Calculated properties

A two-dimensional crystal of boron phosphide (BP) (space group P63/mmc) (2 layers) was studied in DFT (LDA), where its E_vac − E_VBM equals 5.4 eV.

As on the Ge site in tantalum digermanide (TaGe2) (space group P3212) (1 in 18) was studied in DFT-PBEsol, where its unit-cell parameter a equals 4.947 Å, its c-axis length equals 6.740 Å, its average bond length at the dopant site (10 nearest neighbors) equals 2.784 Å and its relative change in volume per atom equals 0.124 %.